Calculated properties

* Ga5AlP6 (P3m1), +1% biaxial strain in the (0001) plane: GFN1-xTB (tight binding) strain energy Es 2.136 meV per atom, mean in-plane stress (negative in compression) 1.495 GPa
* Cd2Mn2SeTe3 (Cm, no. 8), (001) biaxial strain, ε = +4.5%: SevenNet-0+D3(BJ) (machine-learned potential) strain energy Es 11.62 meV per atom, mean in-plane stress (negative in compression) 1.383 GPa